Crystal & System & Theory & Remark & Result \\
\hline
β-Si3N4(0001) slab terminated by 6.0 NH2 and 6.0 NH per square nanometer of surface & surface N atom (bonded to 2 Si, and to Hf of the adsorbate; 1.5 Å below the adsorbate-free surface's top heavy atom) beside the adsorbed product of the step Hf-N-H* + AlCl3 → Hf-N-AlCl2* + HCl (earlier: HfCl4 binds at N-H and loses Cl as HCl, then NH3 replaces the grafted group's Cl with NH2, releasing HCl (three times)), surface coverage 0.67 nm⁻² & PBEsol ΔSCF on r2SCAN+rVV10 geometries & its lab check passed, but had no case like this; the product may have lower forms & N 1s core ionization energy (relative to the vacuum level of the surface with no adsorbate, calibrated using one experimental peak) 399.67 eV; ΔEB(N 1s) relative to the substrate line -0.88 eV \\
Ru(0001)-p(2×2)-O (θ = 1/4, hcp sites) & N atom (in C2H6N; bonded to 2 C, and to Ru of the surface) of reacted Sn(NMe2)4 (split into C6H18N3Sn (on Ru) and C2H6N (on Ru)), surface coverage 0.99 nm⁻² & r2SCAN ΔSCF on r2SCAN+rVV10 geometries & its lab check passed, but had no case like this; other products may be lower & N 1s core-electron binding energy (CEBE) from EF on a scale anchored to one measured line 397.28 eV \\
α-cristobalite SiO2(101) with 4.9 single silanols per nm² & N atom (in C9H22N3, which has no bond to the surface; bonded to H and 2 C; donating an H bond to O) of reacted N,N'-diisopropyl-N'',N''-dimethylguanidine (turned into C9H22N3 (with H from the slab, with no bond to the surface)), coverage 0.61 per nm² & r2SCAN ΔSCF on r2SCAN+rVV10 geometries & its lab check passed, but had no case like this; other products may be lower & N 1s core ionization energy (relative to the vacuum level of the surface with no adsorbate, calibrated using one experimental peak) 405.20 eV \\
AlN(10-10) with one NH2 adsorbed at each top-layer Al site and one H at each top-layer N site & surface N atom (bonded to 2 H and Al, and to Hf of the adsorbate; 0.1 Å above the adsorbate-free surface's top heavy atom; one of 2 alike) beside intact adsorbed HfCl4, surface coverage 1.08 nm⁻² & PBEsol ΔSCF on r2SCAN+rVV10 geometries & its lab check passed, but had no case like this & N 1s core ionization energy (relative to the vacuum level of the surface with no adsorbate, calibrated using one experimental peak) 402.59 eV; ΔEB(N 1s) relative to the substrate line 1.65 eV \\
hydroxylated monoclinic HfO2(-111), with 2.3 terminal OH and 2.3 bridging OH per nm² & N atom (bonded to 2 H and N; accepting an H bond from O, donating an H bond to O) of intact adsorbed N2H4, coverage 0.76 per nm² & r2SCAN ΔSCF on r2SCAN+rVV10 geometries & its lab check passed, but had no case like this & N 1s core ionization energy (relative to the vacuum level of the surface with no adsorbate, calibrated using one experimental peak) 405.61 eV \\